{"compound": "gas-phase insertion reaction of GeH2 with Ta(CH3)3Cl2 giving Ta(GeH2CH3)(CH3)2Cl2", "method": "transition-state theory with Eckart tunneling on PBE0-D3(BJ)//ωB97X-D3(BJ)", "remark": "the same calculation in ωB97M-V missed its lab check on rates; part of the path wasn't followed, so the barrier may be higher; overstated, as the saddle lies below the reactants; may be far slower at low pressure", "log10 of the rate constant in cm³ molecule⁻¹ s⁻¹ (100 °C, high-pressure limit)": -12.2, "log10 of the rate constant in cm³ molecule⁻¹ s⁻¹ (200 °C, high-pressure limit)": -12.5, "log10 of the rate constant in cm³ molecule⁻¹ s⁻¹ (300 °C, high-pressure limit)": -12.7, "log10 of the rate constant in cm³ molecule⁻¹ s⁻¹ (400 °C, high-pressure limit)": -12.8}
{"compound": "gas-phase protolysis PtH(MeCp)(CH3)2 + H2 → PtH2(MeCp)(CH3) + CH4", "method": "transition-state theory with Eckart tunneling on PW6B95-D3(BJ)//ωB97X-D3(BJ)", "remark": "the same calculation in ωB97M-V missed its lab check on rates; part of the path wasn't followed, so the barrier may be higher", "log10 of the rate constant in cm³ molecule⁻¹ s⁻¹ (100 °C, high-pressure limit)": -38.5, "log10 of the rate constant in cm³ molecule⁻¹ s⁻¹ (200 °C, high-pressure limit)": -32.9, "log10 of the rate constant in cm³ molecule⁻¹ s⁻¹ (300 °C, high-pressure limit)": -29.2, "log10 of the rate constant in cm³ molecule⁻¹ s⁻¹ (400 °C, high-pressure limit)": -26.6}
{"compound": "the gas-phase ligand exchange SiH2Cl2 + SiH4 → SiH3Cl + SiH3Cl", "method": "transition-state theory with Eckart tunneling on ωB97M-V//ωB97X-D3(BJ)", "remark": "not checked against measurements", "log10 of the rate constant in cm³ molecule⁻¹ s⁻¹ (100 °C, high-pressure limit)": -37.6, "log10 of the rate constant in cm³ molecule⁻¹ s⁻¹ (200 °C, high-pressure limit)": -32.3, "log10 of the rate constant in cm³ molecule⁻¹ s⁻¹ (300 °C, high-pressure limit)": -28.8, "log10 of the rate constant in cm³ molecule⁻¹ s⁻¹ (400 °C, high-pressure limit)": -26.3}
{"compound": "gas-phase protolysis SiH3N(CH3)2 + (CH3)3CNH2 → SiH2(N(CH3)2)(NHC(CH3)3) + H2", "method": "transition-state theory with Eckart tunneling on PW6B95-D3(BJ)//ωB97X-D3(BJ)", "remark": "the same calculation in ωB97M-V missed its lab check on rates", "log10 of the rate constant in cm³ molecule⁻¹ s⁻¹ (100 °C, high-pressure limit)": -34.2, "log10 of the rate constant in cm³ molecule⁻¹ s⁻¹ (200 °C, high-pressure limit)": -30.5, "log10 of the rate constant in cm³ molecule⁻¹ s⁻¹ (300 °C, high-pressure limit)": -28.1, "log10 of the rate constant in cm³ molecule⁻¹ s⁻¹ (400 °C, high-pressure limit)": -26.3}
{"compound": "gas-phase reaction Hf(MeCp)2(CH3)2 + cyclo[NHSiH2NHSiH2] → Hf(NHSiH2NHSiH2(cyclo[C(CH3)CHCHCHCH]))(MeCp)(CH3)2", "system": "second reactant: a molecular model of a silazane ring of two Si; surface modeled: silicon nitride", "method": "transition-state theory with Eckart tunneling on PBE0-D3(BJ)//ωB97X-D3(BJ)", "remark": "not checked against measurements; a structure keeps a stray imaginary mode; a lower saddle may exist", "log10 of the rate constant in cm³ molecule⁻¹ s⁻¹ (100 °C, high-pressure limit)": -33.5, "log10 of the rate constant in cm³ molecule⁻¹ s⁻¹ (200 °C, high-pressure limit)": -29.9, "log10 of the rate constant in cm³ molecule⁻¹ s⁻¹ (300 °C, high-pressure limit)": -27.5, "log10 of the rate constant in cm³ molecule⁻¹ s⁻¹ (400 °C, high-pressure limit)": -25.8}
{"compound": "the gas-phase addition Mo((CH3)3CN)2Cl2 + SiH2Cl2 → Mo(SiH2ClNC(CH3)3)((CH3)3CN)Cl3", "method": "transition-state theory with Eckart tunneling on PBE0-D3(BJ)//ωB97X-D3(BJ)", "remark": "not checked against measurements; part of the path wasn't followed, so the barrier may be higher; may be far slower at low pressure", "log10 of the rate constant in cm³ molecule⁻¹ s⁻¹ (100 °C, high-pressure limit)": -25.1, "log10 of the rate constant in cm³ molecule⁻¹ s⁻¹ (200 °C, high-pressure limit)": -23.3, "log10 of the rate constant in cm³ molecule⁻¹ s⁻¹ (300 °C, high-pressure limit)": -22.1, "log10 of the rate constant in cm³ molecule⁻¹ s⁻¹ (400 °C, high-pressure limit)": -21.2}
{"compound": "the gas-phase protolysis Sn(CH3)3(NH2) + NH3 → Sn(CH3)2(NH2)2 + CH4", "method": "transition-state theory with Eckart tunneling on ωB97M-V//ωB97X-D3(BJ)", "remark": "this method missed its lab check on rates", "log10 of the rate constant in cm³ molecule⁻¹ s⁻¹ (100 °C, high-pressure limit)": -36.3, "log10 of the rate constant in cm³ molecule⁻¹ s⁻¹ (200 °C, high-pressure limit)": -31.5, "log10 of the rate constant in cm³ molecule⁻¹ s⁻¹ (300 °C, high-pressure limit)": -28.3, "log10 of the rate constant in cm³ molecule⁻¹ s⁻¹ (400 °C, high-pressure limit)": -26.0}
{"compound": "gas-phase protolysis Ti(N(CH3)2)2Cl2 + HI → Ti(N(CH3)2)2ClI + HCl", "method": "transition-state theory with Eckart tunneling on PW6B95-D3(BJ)//ωB97X-D3(BJ)", "remark": "the same calculation in ωB97M-V missed its lab check on rates", "log10 of the rate constant in cm³ molecule⁻¹ s⁻¹ (100 °C, high-pressure limit)": -19.3, "log10 of the rate constant in cm³ molecule⁻¹ s⁻¹ (200 °C, high-pressure limit)": -18.2, "log10 of the rate constant in cm³ molecule⁻¹ s⁻¹ (300 °C, high-pressure limit)": -17.4, "log10 of the rate constant in cm³ molecule⁻¹ s⁻¹ (400 °C, high-pressure limit)": -16.8}